Calculated properties

r2SCAN+rVV10 run on a single Ni adatom on monolayer MoS2 under 1.5% of biaxial tension finished: nearest S neighbor distance at the minimum-energy binding site = 2.11 Å, z_ad − z_top(clean) at the lowest-energy site = 0.94 Å, q_Bader at the most stable adsorption site = 0.42 e, Hirshfeld spin moment (absolute value) of the adsorbed atom at its global-minimum adsorption site = 0.00 μ_B